Calculated properties

At the r²SCAN level, the manganese aluminum boride Mn<sub>4</sub>AlB<sub>5</sub> in Cmcm, orthorhombic shows a volume of 8.9 Å³/atom.
At the r²SCAN level, the praseodymium nickel iodide Pr<sub>2</sub>Ni<sub>2</sub>I in P6<sub>3</sub>/mmc, hexagonal shows a density of 6.92 g/cm³, an energy above competing phases of -72 meV/atom and a states at Fermi level of 0.90 per eV per atom.
At the r²SCAN+rVV10 level, the cesium scandium telluride CsScTe<sub>2</sub> in R-3m, rhombohedral shows a theoretical band gap of 1.07 eV.
At the r²SCAN level, the magnesium cadmium zinc arsenide MgCdZnAs<sub>2</sub> in P3m1, trigonal shows a density of 5.55 g/cm³, an energy above competing phases of 53 meV/atom and a cohesive energy of 2.36 eV/atom.
According to r²SCAN+rVV10, B2C17N5 in Cm has an energy of formation of -0.13 eV/atom.
According to r²SCAN+rVV10, the thallium indium phosphide TlIn<sub>7</sub>P<sub>8</sub> in P3m1, trigonal has an energy of formation of -0.28 eV/atom.
According to r²SCAN, the zirconium niobium nitride Zr<sub>13</sub>Nb<sub>3</sub>N<sub>16</sub> in P-6m2, hexagonal has a net moment of 0.00 μB/atom.
At the r²SCAN level, the (110) surface of palladium selenide Pd<sub>11</sub>Se<sub>10</sub> in P4/mmm, tetragonal (remark: on the PdSe side of (110), next to Pd) shows a barrier to splitting gaseous CH4 in r2SCAN of 0.90 eV, a barrier to splitting adsorbed CH4 in r2SCAN of 1.05 eV, a transition-state energy for splitting CH4 in r2SCAN of 0.90 eV and an energy of CH4's fragments side by side in r2SCAN of 0.62 eV.
At the r²SCAN level, the Cd1 Ge1 O8 S2 (001) surface in C2/m, monoclinic shows a surface energy of 0.04 J/m2.
According to r²SCAN+rVV10, Co1 Si1 Te1 in P2<sub>1</sub>/c, monoclinic has a shear modulus of 93 GPa and a Young's modulus of 224 GPa.
At the HSE level, the lanthanum cadmium telluride La<sub>2</sub>CdTe<sub>4</sub> in Fd-3m, cubic shows a theoretical least direct gap of 0.72 eV and a theoretical band gap with spin-orbit coupling of 0.43 eV.
At the r²SCAN+U+rVV10 level, the barium nickel fluoride Ba<sub>2</sub>NiF<sub>6</sub> in I4/mmm, tetragonal shows a net moment of 0.00 μB/atom.
According to r²SCAN+rVV10, Au7 F48 Pb1 Sb7 Tc1 in P1, triclinic has a volume of 15.0 Å³/atom.
According to r²SCAN+rVV10, the Se1 Te1 W1 (001) surface in P2<sub>1</sub>/m, monoclinic has a work function of 4.76 eV.
At the r²SCAN+rVV10 level, the silver copper tungsten telluride AgCuWTe<sub>4</sub> in I222, orthorhombic shows a bulk modulus of 24 GPa.
At the r²SCAN+rVV10 level, In1 Sb1 Sn1 Te1 in R3m, rhombohedral shows a volume of 29.1 Å³/atom.